Calculated properties

We ran DFT-LDA on neutral interstitial F (F_i) in Pt3TeS3Se2 (P3m1) (36-atom host supercell) and found that its mean density of states in a window of roughly ±0.4 eV centred on E_F is 0.191 states/eV per atom.